Calculated properties

first-order saddle point for MoOCl₃ + HN(CH₃)₂ -> MoO(N(CH₃)₂)Cl₂ + HCl in the gas phase (protolysis step), doublet path
functional: ωB97X-D3(BJ)
magnitude of the imaginary frequency: 262 cm-1
total Hirshfeld charge on the first reactant's atoms: -0.10 e
net spin population on the first reactant's atoms: 0.94

(101)-oriented alpha-cristobalite SiO₂ with 4.9 Q3 Si-OH surface sites per nm², band of the O-H stretch of weakly hydrogen-bonded OH bonded to Si (the lower in wavenumber of 2 such; one mode per cell) at the reacting site before the step O-H* + Hf(NEtMe)4 → O-Hf(NEtMe)3* + HNEtMe, 1.6 nm² cell
functional: r2SCAN+rVV10
remark: such values missed their lab check in r2SCAN+rVV10
harmonic wavenumber: 3697 cm-1
harmonic wavenumber with D in place of H: 2693 cm-1

zinc-blende SiGe (F-43m), W on Si's site, an ordered alloy, in its lowest form at each charge
functional: DD-r2SCAN
remark: not checked against measurements
isotropic principal value of the elastic dipole (positive if it expands the crystal) (charge 0): 4.0 eV

4H-silicon carbide, Mg_Si–B_C complex, on the quasi-cubic site of C and the quasi-cubic site of Si, net spin 0 μB at charge -1 and 1 μB at charge -2, in a metastable form at charge -1
functional: HISS
remark: such values missed their lab check
emission width at 0 K (electron capture at charge -1): 0.46 eV
emission width at 0 K (hole capture at charge -2): 0.43 eV

In_5/TiO₂(110) (rutile, clean surface), unreacted with the surface
functional: r2SCAN+rVV10
remark: this method missed its lab check; a larger cell may hold a lower, longer shape; depends on the slab's thickness
energy of the heaped or upright form less the flat-lying form: 0.57 eV

amorphous Al₂O₃ bearing 7.2 OH groups per square nanometer, Ti atom (bonded to 4 O, and to O of the surface) of intact adsorbed Ti(OiPr)4, coverage 0.45 per nm²
functional: HSE06 ΔSCF on r2SCAN+rVV10 geometries
remark: not checked against measurements; one small patch, and a learned potential made the glass; the surface is metastable, as it has a lower form; a bond of the surface opens; less sure, as electrons probably drifted into a level that the hole pulls down; less sure for a transition metal in a compound
core-level Ti 2p3/2 binding-energy shift (relative to Ti bonded to 4 O in gaseous Ti(OiPr)4): 0.95 eV

gaseous EtPO3H2, name: ethylphosphonic acid
functional: binary-encounter-Bethe (BEB) theory on G0W0 levels//ωB97X-D3(BJ)
remark: not checked against measurements
electron energy at the peak of the ionization cross section: 84 eV

tetragonal (P42/nmc) HfO2 with Se on 3.12% of the anion sites, stress-free, Hf32O62Se2 cell
functional: DFT-PBEsol
remark: the same calculation in r2SCAN+rVV10 missed its lab check; the tetragonal cell is distorted, and is tetragonal only on average
mean static permittivity (at fixed strain): 28.5
lowest principal static permittivity (at fixed strain): 20.4
middle principal static permittivity (at fixed strain): 30.6
highest principal static permittivity (at fixed strain): 34.5

amorphous InGaZnO4 with 6.9 OH per nm², band of the rock of CH3 bonded to N (the 3rd highest in wavenumber of 4 such; one mode per cell) at the reacting site before the step O-H* + O-SiMe2(NMe2)* → (O)2SiMe2* + HNMe2 (earlier: SiMe2(NMe2)2 binds at O-H and loses NMe2 as HNMe2), 1.2 nm² cell
functional: r2SCAN+rVV10
remark: such values missed their lab check in r2SCAN+rVV10; one small patch, and a learned potential made the glass
harmonic wavenumber: 1118 cm-1
harmonic wavenumber with D in place of H: 855 cm-1

the aqueous cleavage of the Ge-Ge bond of GeH(GeH3)2-GeH3 (a cluster model of germanium) by OH⁻ with N(CH3)4⁺, 3 further explicit waters, etchant at 1 mol/L, its parts already together, direct path with no adduct
functional: LC-ωPBE-D3(BJ)/SMD//B3LYP-D4
remark: this method missed its lab check; the change with temperature is unreliable; ωB97M-V's barriers for Ge and SiGe are far above those from measured etch rates
log10 of the Eyring rate per bond in s⁻¹ (80 °C, 1 mol/L of preassociated etchant): -5.0

In dangling bond (backed by two P and one O) with Si in place of the In near the interface of Al2O3 on In-terminated InP(001), 0.4 Å into the InP from interface 1, the upper cation-terminated (001) face of InP against Al2O3
functional: DFT-HSE06
remark: one site in one model; includes a wider rearrangement of the stack; the defect moves or rebonds away from this site; a hybrid's energy for a metal is a doubtful reference; not checked against measurements
passivation reaction energy (negative if exothermic) exchanging atoms with Si and tetragonal In (Fermi level at mid-gap of InP): 0.58 eV

B1 magnesium oxide, V_Mg–Ti_Mg complex, charge -2, spin 1, about C2v symmetry, nucleus: O with 5 Mg at 2.07 to 2.13 Å and 1 Ti at 2.21 Å, 2.21 Å from the atom with the most spin, mean of 2 alike
functional: DFT-HSE06
principal ¹⁷O hyperfine value (smallest in size): -1.86 MHz
principal ¹⁷O hyperfine value (middle in size): 2.42 MHz
principal ¹⁷O hyperfine value (largest in size): 2.92 MHz
core-polarization part of the isotropic ¹⁷O hyperfine coupling: 0.42 MHz

nickel (Ni) (Fm3̄m), vacancy-trapped boron, ferromagnetic, B next to 8 Ni
functional: RPBE
vibrational energy ħω of B in the fixed host (lowest of three modes): 26 meV
vibrational energy ħω of B in the fixed host (middle of three modes): 31 meV
vibrational energy ħω of B in the fixed host (highest of three modes): 31 meV

carbon-doped GaAlAs₂ (P-4m2) containing 3.4×10²⁰ cm⁻³ of substitutional C_Al (3.12% of that sublattice), ordered alloy, periodic array of neutral dopants, at the undoped r2SCAN lattice, no spin-orbit coupling
functional: LAK on r2SCAN geometries
remark: not checked against measurements
magnetic moment per dopant: 0.84 μB
magnetic moment on C: 0.11 μB
magnetic moment on C's neighbors: 0.18 μB

zinc sulphide (ZnS) (F4̄3m), Zn-site Be at the (111) ISF, charge 0
functional: DFT-r2SCAN
remark: not checked against measurements
segregation energy (on the site nearest the fault plane, negative if bound): 0.018 eV
segregation energy (on the lowest site near the fault, negative if bound): 0.000 eV
change in the fault energy per 1% of sites (estimated for a dilute random solution): 0.3 mJ/m²

Ga vacancy decorated with H near the interface of an Al₂SiO₅ overlayer on GaN(0001), 3.5 Å into the GaN from interface 1, the Ga face, (0001), of GaN against Al2SiO5
functional: DFT-HSE06
remark: one site in one model; shallow levels aren't counted; the defect moves or rebonds away from this site; includes a wider rearrangement of the stack; a more oxidized form may be more stable
stable charge with the Fermi level at the VBM of GaN: 4 e
stable charge with the Fermi level at the CBM of GaN: -2 e